First-principles data

gaseous MoOCl(OEt), name: chloro(ethoxo)oxomolybdenum by binary-encounter-Bethe (BEB) theory on Hartree-Fock orbitals with an ωB97M-V threshold (remark: not checked against measurements; Hartree-Fock's electronic state may differ from DFT's) -> total electron-impact ionization cross section at 10 eV 0.0945 Å², total electron-impact ionization cross section at 12 eV 0.265 Å², total electron-impact ionization cross section at 15 eV 1.32 Å², total electron-impact ionization cross section at 20 eV 4.38 Å², total electron-impact ionization cross section at 30 eV 9.10 Å², total electron-impact ionization cross section at 50 eV 13.3 Å²
gaseous CoI(CO)2, name: dicarbonyliodocobalt by binary-encounter-Bethe (BEB) theory on Hartree-Fock orbitals with an ωB97M-V threshold (remark: not checked against measurements; its ionization threshold is unsure; Hartree-Fock's electronic state may differ from DFT's) -> total electron-impact ionization cross section at 10 eV 0.332 Å², total electron-impact ionization cross section at 12 eV 1.52 Å², total electron-impact ionization cross section at 15 eV 3.22 Å², total electron-impact ionization cross section at 20 eV 5.51 Å², total electron-impact ionization cross section at 30 eV 9.11 Å², total electron-impact ionization cross section at 50 eV 12.0 Å²